Simulation summary

## CV$_2$ [P$\bar{3}$m1, no. 164], (11$\bar{2}$0) facet, 4.3 Å film
PET-OMat-S (machine-learned potential) results
surface energy: 3.26 J/m²

## CoRu$_2$Sn [Fm$\bar{3}$m, no. 225]
GGA-PBE results
magnetic moment: 0.75 μB per atom